DFT results

With ωB97X-D3(BJ), we obtain for the reactant complex (RC) for the ligand-exchange reaction HfH(CH3O)3 + BH3 → HfH2(CH3O)2 + BH2OCH3 in the gas phase (spin singlet) a ΔS(298 K, 1 bar) relative to separated reactants of -153.9 J/(mol K), a hafnium–boron interatomic distance for the additional bond joining the reactants of 2.34 angstrom, a Hf-B Mayer bond order (extra bond between the reactants) of 0.50, a hafnium–hydrogen interatomic distance for the additional bond joining the reactants of 2.19 angstrom, a Hf-H Mayer bond order (extra bond between the reactants) of 0.23 and a hydrogen–boron interatomic distance for the additional bond joining the reactants of 1.25 angstrom.
Calculations on the reactant complex (RC) for the ligand-exchange reaction TaH2(CH3O)3 + AlH3 → TaH3(CH3O)2 + AlH2(CH3O) in the gas phase (spin singlet) with ωB97X-D3(BJ) yield a ΔS(298 K, 1 bar) relative to separated reactants of -157.2 J/(mol K), a tantalum–aluminum interatomic distance for the additional bond joining the reactants of 2.79 angstrom, a Ta-Al Mayer bond order (extra bond between the reactants) of 0.47, a hydrogen–aluminum interatomic distance for the additional bond joining the reactants of 1.70 angstrom, a H-Al Mayer bond order (extra bond between the reactants) of 0.49 and a sum of Hirshfeld atomic charges Σq over the fragment from reactant 1 of 0.13 e.
Calculations on the product complex (PC) for NbHF4 + H2 → NbH2F3 + HF (protolysis, gas phase) (spin singlet) with ωB97X-D3(BJ) yield a ΔS(298 K, 1 bar) relative to separated reactants of -90.5 J/(mol K) and a sum of Hirshfeld atomic charges Σq over the fragment from reactant 1 of -0.12 e.
Calculations on the complex of GeH3Cl with AlH2Cl formed when GeH2Cl2 and AlH3 exchange ligands in the gas phase (spin singlet) with ωB97X-D3(BJ) yield a ΔS(298 K, 1 bar) relative to separated reactants of -128.5 J/(mol K), a chlorine–aluminum interatomic distance for the additional bond joining the reactants of 2.45 angstrom, a Cl-Al Mayer bond order (extra bond between the reactants) of 0.42 and a sum of Hirshfeld atomic charges Σq over the fragment from reactant 1 of 0.03 e.
With ωB97X-D3(BJ), we obtain for a ligand-transfer intermediate in the gas-phase reaction CoCl2 + Zn(C2H5)2 → Co(C2H5)Cl + Zn(C2H5)Cl (quartet, with both the old and the new bonds) a ΔS(298 K, 1 bar) relative to separated reactants of -151.0 J/(mol K), a cobalt–zinc interatomic distance for the additional bond joining the reactants of 2.61 angstrom, a Co-Zn Mayer bond order (extra bond between the reactants) of 0.17, a sum of Hirshfeld atomic charges Σq over the fragment from reactant 1 of -0.17 e and a net spin population on the first reactant fragment of 2.86.
With ωB97X-D3(BJ), we obtain for the reactant complex of the gas-phase oxidative addition MoHCp(CO)2 + H2O → MoH2Cp(OH)(CO)2 (spin singlet) a ΔS(298 K, 1 bar) relative to separated reactants of -139.3 J/(mol K) and a sum of Hirshfeld atomic charges Σq over the fragment from reactant 1 of -0.19 e.
Calculations on the product complex of the gas-phase ligand exchange SiH2I2 + Al(N(CH3)2)3 → SiHI2N(CH3)2 + AlH(N(CH3)2)2 (spin singlet) with ωB97X-D3(BJ) yield a ΔS(298 K, 1 bar) relative to separated reactants of -209.3 J/(mol K), a silicon–nitrogen interatomic distance for the additional bond joining the reactants of 2.02 angstrom, a Si-N Mayer bond order (extra bond between the reactants) of 0.64 and a sum of Hirshfeld atomic charges Σq over the fragment from reactant 1 of -0.26 e.
With ωB97X-D3(BJ), we obtain for the product complex of the gas-phase reaction Mo(N(CH3)2)4 + SiH2Cl2 → Mo(N(CH3)2)3(SiHCl2) + HN(CH3)2 (silylation) (spin singlet) a ΔS(298 K, 1 bar) relative to separated reactants of -186.4 J/(mol K) and a sum of Hirshfeld atomic charges Σq over the fragment from reactant 1 of 0.18 e.
With ωB97X-D3(BJ), we obtain for the reactant complex of the gas-phase protolysis SiH2(N(CH3)2)(OH) + H2O → SiH(N(CH3)2)(OH)2 + H2 (singlet) a ΔS(298 K, 1 bar) relative to separated reactants of -140.7 J/(mol K) and a sum of Hirshfeld atomic charges Σq over the fragment from reactant 1 of 0.00 e.
Calculations on the reactant complex of the gas-phase protolysis Nb((CH3)3CN)(N(CH3)2)3 + (CH3)3CNH2 → Nb((CH3)3CNH)((CH3)3CN)(N(CH3)2)2 + HN(CH3)2 (spin singlet) with ωB97X-D3(BJ) yield a ΔS(298 K, 1 bar) relative to separated reactants of -189.0 J/(mol K) and a sum of Hirshfeld atomic charges Σq over the fragment from reactant 1 of -0.19 e.
Calculations on the reactant complex of the gas-phase reaction Mo(MeCp)(CO)2(NO) + SiH(OSiH3)3 → MoH(CO)2(NO) + Si(OSiH3)3(cyclo[C(CH3)CHCHCHCH]) (singlet; second reactant: a molecular model of a hydride; surface modeled: silica) with ωB97X-D3(BJ) yield a ΔS(298 K, 1 bar) relative to separated reactants of -188.7 J/(mol K) and a sum of Hirshfeld atomic charges Σq over the fragment from reactant 1 of 0.09 e.
Calculations on the reactant-side complex in the gas-phase protolytic ligand exchange Ga(C2H5)3 + CH3C(O)OH → Ga(CH3C(O)O)(C2H5)2 + C2H6 (spin singlet) with ωB97X-D3(BJ) yield a ΔS(298 K, 1 bar) relative to separated reactants of -168.0 J/(mol K) and a sum of Hirshfeld atomic charges Σq over the fragment from reactant 1 of -0.19 e.
With ωB97X-D3(BJ), we obtain for the product complex of the gas-phase reaction Ru(cyclo[CHCHCHCHN])(EtCp) + Si(CH3)(OSiH3)3 → Ru(cyclo[CHCHCHCHN])(CH3) + Si(OSiH3)3(cyclo[C(CH2CH3)CHCHCHCH]) (singlet; second reactant: a molecular model of a methyl; surface modeled: a low-k organosilicate) a ΔS(298 K, 1 bar) relative to separated reactants of -227.0 J/(mol K), a ruthenium–silicon interatomic distance for the additional bond joining the reactants of 2.35 angstrom, a Ru-Si Mayer bond order (extra bond between the reactants) of 0.74, a ruthenium–hydrogen interatomic distance for the additional bond joining the reactants of 1.58 angstrom, a Ru-H Mayer bond order (extra bond between the reactants) of 0.59 and a sum of Hirshfeld atomic charges Σq over the fragment from reactant 1 of 0.26 e.
Calculations on an intermediate of the gas-phase ligand exchange Si(CH3)3(N(CH3)2) + SiCl(CH3)3 → SiCl(CH3)2(N(CH3)2) + Si(CH3)4 (singlet, whose only reacting bonds are the old Si-C and the new Si-C) with ωB97X-D3(BJ) yield a ΔS(298 K, 1 bar) relative to separated reactants of -177.7 J/(mol K), a hydrogen–chlorine interatomic distance for the additional bond joining the reactants of 1.79 angstrom, a H-Cl Mayer bond order (extra bond between the reactants) of 0.39 and a sum of Hirshfeld atomic charges Σq over the fragment from reactant 1 of 0.26 e.
With ωB97X-D3(BJ), we obtain for the gas-phase adduct of Ti(NH2)2Cl2 with NH3 preceding protonolysis to Ti(NH2)3Cl and HCl (spin singlet) a ΔS(298 K, 1 bar) relative to separated reactants of -150.9 J/(mol K) and a sum of Hirshfeld atomic charges Σq over the fragment from reactant 1 of -0.23 e.
With ωB97X-D3(BJ), we obtain for the complex of BH3 with SiH3CH3 formed when BH2CH3 and SiH4 exchange ligands in the gas phase (spin singlet) a ΔS(298 K, 1 bar) relative to separated reactants of -133.7 J/(mol K), a boron–silicon interatomic distance for the additional bond joining the reactants of 2.19 angstrom, a B-Si Mayer bond order (extra bond between the reactants) of 0.35, a boron–hydrogen interatomic distance for the additional bond joining the reactants of 1.29 angstrom, a B-H Mayer bond order (extra bond between the reactants) of 0.44 and a sum of Hirshfeld atomic charges Σq over the fragment from reactant 1 of -0.21 e.
With ωB97X-D3(BJ), we obtain for the complex of WH(O)F3 with GeH3F formed when WOF4 and GeH4 exchange ligands in the gas phase (spin singlet) a ΔS(298 K, 1 bar) relative to separated reactants of -116.1 J/(mol K) and a sum of Hirshfeld atomic charges Σq over the fragment from reactant 1 of -0.24 e.
With ωB97X-D3(BJ), we obtain for the reactant complex of the gas-phase abstraction Cu(P(CH3)3)Cp + NH2 → Cu(P(CH2)(CH3)2)Cp + NH3 (doublet) a ΔS(298 K, 1 bar) relative to separated reactants of -132.0 J/(mol K), a copper–nitrogen interatomic distance for the additional bond joining the reactants of 1.94 angstrom, a Cu-N Mayer bond order (extra bond between the reactants) of 0.81, a sum of Hirshfeld atomic charges Σq over the fragment from reactant 1 of 0.35 e and a net spin population on the first reactant fragment of 0.81.
With ωB97X-D3(BJ), we obtain for the reactant complex of the gas-phase abstraction Ni(dmap)2 + CH3 → Ni(CH3N(CH3)CH2C(CH3)O)(dmap) + CH4 (doublet; dmap: 1-dimethylamino-2-propoxide) a ΔS(298 K, 1 bar) relative to separated reactants of -134.9 J/(mol K), a nickel–carbon interatomic distance for the additional bond joining the reactants of 1.91 angstrom, a Ni-C Mayer bond order (extra bond between the reactants) of 1.01, a sum of Hirshfeld atomic charges Σq over the fragment from reactant 1 of 0.07 e and a net spin population on the first reactant fragment of 0.98.
With ωB97X-D3(BJ), we obtain for the entrance-channel complex of the gas-phase Ta(CH3)3Cl2 + SiH3N(CH3)2 → Ta(N(CH3)2)(CH3)2Cl2 + SiH3CH3 exchange reaction (spin singlet) a ΔS(298 K, 1 bar) relative to separated reactants of -211.1 J/(mol K) and a sum of Hirshfeld atomic charges Σq over the fragment from reactant 1 of -0.13 e.
With ωB97X-D3(BJ), we obtain for the reactant complex (RC) for the ligand-exchange reaction TaH2F3 + BH3 → TaH3F2 + BH2F in the gas phase (spin singlet) a ΔS(298 K, 1 bar) relative to separated reactants of -158.4 J/(mol K), a tantalum–boron interatomic distance for the additional bond joining the reactants of 2.24 angstrom, a Ta-B Mayer bond order (extra bond between the reactants) of 0.61, a tantalum–hydrogen interatomic distance for the additional bond joining the reactants of 2.05 angstrom, a Ta-H Mayer bond order (extra bond between the reactants) of 0.31 and a hydrogen–boron interatomic distance for the additional bond joining the reactants of 1.25 angstrom.
With ωB97X-D3(BJ), we obtain for the complex of InClF2 with TiCl3F formed when InF3 and TiCl4 exchange ligands in the gas phase (spin singlet) a ΔS(298 K, 1 bar) relative to separated reactants of -143.2 J/(mol K), an indium–chlorine interatomic distance for the additional bond joining the reactants of 2.37 angstrom, an In-Cl Mayer bond order (extra bond between the reactants) of 0.68, a fluorine–titanium interatomic distance for the additional bond joining the reactants of 1.88 angstrom, a F-Ti Mayer bond order (extra bond between the reactants) of 0.57 and a sum of Hirshfeld atomic charges Σq over the fragment from reactant 1 of -0.01 e.
With ωB97X-D3(BJ), we obtain for an intermediate of the gas-phase ligand exchange InH(CH3)2 + BH3 → InH2(CH3) + BH2CH3 (singlet, with both the old and the new bonds) a ΔS(298 K, 1 bar) relative to separated reactants of -151.1 J/(mol K), an indium–boron interatomic distance for the additional bond joining the reactants of 2.43 angstrom, an In-B Mayer bond order (extra bond between the reactants) of 0.28 and a sum of Hirshfeld atomic charges Σq over the fragment from reactant 1 of 0.30 e.
With ωB97X-D3(BJ) (ωB97X-V for some structures), we obtain for the reactant complex of the gas-phase reaction Mo(N(CH3)2)4 + cyclo[NHSiH2NHSiH2] → Mo(cyclo[NSiH2NHSiH2])(N(CH3)2)3 + HN(CH3)2 (singlet; second reactant: a molecular model of a silazane ring of two Si; surface modeled: silicon nitride) (remark: a structure keeps a stray imaginary mode) a ΔS(298 K, 1 bar) relative to separated reactants of -209.3 J/(mol K).
Calculations on the product complex of the gas-phase ligand exchange Ti(N(CH3)2)2Cl2 + Al(CH3)3 → Ti(N(CH3)2)2(CH3)Cl + Al(CH3)2Cl (spin singlet) with ωB97X-D3(BJ) yield a ΔS(298 K, 1 bar) relative to separated reactants of -212.4 J/(mol K), a nitrogen–aluminum interatomic distance for the additional bond joining the reactants of 1.95 angstrom, a N-Al Mayer bond order (extra bond between the reactants) of 0.56 and a sum of Hirshfeld atomic charges Σq over the fragment from reactant 1 of 0.10 e.
With ωB97X-D3(BJ), we obtain for the gas-phase adduct of Ta(OH)2Br3 with H2O preceding protonolysis to Ta(OH)3Br2 and HBr (spin singlet) a ΔS(298 K, 1 bar) relative to separated reactants of -125.9 J/(mol K) and a sum of Hirshfeld atomic charges Σq over the fragment from reactant 1 of -0.20 e.
With ωB97X-D3(BJ), we obtain for the reactant complex of the gas-phase protolysis Pt(MeCp)(CH3)(OH)2 + H2O → Pt(MeCp)(OH)3 + CH4 (spin singlet) a ΔS(298 K, 1 bar) relative to separated reactants of -135.9 J/(mol K) and a sum of Hirshfeld atomic charges Σq over the fragment from reactant 1 of 0.10 e.
With ωB97X-D3(BJ), we obtain for the reactant complex of the gas-phase oxidative addition CuI + N2H4 → Cu(NH2)2I (singlet) a ΔS(298 K, 1 bar) relative to separated reactants of -135.6 J/(mol K) and a sum of Hirshfeld atomic charges Σq over the fragment from reactant 1 of -0.22 e.
Calculations on an intermediate of the gas-phase oxidative addition Ru(acac)2(CO) + N2H4 → Ru(acac)2(NH2)2(CO) (singlet, with both the old and the new bonds; acac: acetylacetonate) with ωB97X-D3(BJ) yield a ΔS(298 K, 1 bar) relative to separated reactants of -164.6 J/(mol K) and a sum of Hirshfeld atomic charges Σq over the fragment from reactant 1 of -0.37 e.
Calculations on the reactant complex of the gas-phase ligand exchange Ru(EtCp)(dmpd) + AlCl3 → Ru(dmpd)Cl + Al(EtCp)Cl2 (singlet; dmpd: 2,4-dimethylpentadienyl) with ωB97X-D3(BJ) yield a ΔS(298 K, 1 bar) relative to separated reactants of -190.1 J/(mol K), a ruthenium–aluminum interatomic distance for the additional bond joining the reactants of 2.60 angstrom, a Ru-Al Mayer bond order (extra bond between the reactants) of 0.35, a d(C–Al) of the shorter extra bond linking the two reactants of 2.64 angstrom, a Mayer bond order of the shorter additional C-Al bond between the two reactants of 0.14 and a length of the longer additional bond between the reactants (C-Al) of 2.65 angstrom.
Calculations on an intermediate of the gas-phase protolysis Ti(CH3)2Cp2 + HI → Ti(CH3)2CpI + CpH (spin singlet, having only the reactant's Ti-C and the product's H-C among the reacting bonds) with ωB97X-D3(BJ) yield a ΔS(298 K, 1 bar) relative to separated reactants of -131.1 J/(mol K) and a sum of Hirshfeld atomic charges Σq over the fragment from reactant 1 of 0.49 e.
Calculations on the reactant complex of the gas-phase ligand exchange MoHCl3 + AlH3 → MoH2Cl2 + AlH2Cl (triplet) with ωB97X-D3(BJ) yield a ΔS(298 K, 1 bar) relative to separated reactants of -144.0 J/(mol K), a molybdenum–aluminum interatomic distance for the additional bond joining the reactants of 2.71 angstrom, a Mo-Al Mayer bond order (extra bond between the reactants) of 0.50, a hydrogen–aluminum interatomic distance for the additional bond joining the reactants of 1.81 angstrom, a H-Al Mayer bond order (extra bond between the reactants) of 0.32 and a sum of Hirshfeld atomic charges Σq over the fragment from reactant 1 of 0.00 e.